Computed values

r2SCAN gives Ag2CoAl3 (space group P4/mmm) an aggregate shear-wave velocity V_S of 2.583 km/s and a Debye characteristic temperature from elastic data of 354.0 K.
r2SCAN gives Hg2MgTe3 (space group Imm2, No. 44) an aggregate shear-wave velocity V_S of 1.461 km/s and a Debye characteristic temperature from elastic data of 149.5 K.
PBEsol gives AlCr3N2 (space group P63/mmc, No. 194) (in the Ti3AlN2 lattice) an aggregate shear-wave velocity V_S of 3.235 km/s and a Debye characteristic temperature from elastic data of 466.1 K.
r2SCAN gives V2FePt9 (space group P4/mmm) an aggregate shear-wave velocity V_S of 2.439 km/s and a Debye characteristic temperature from elastic data of 331.4 K.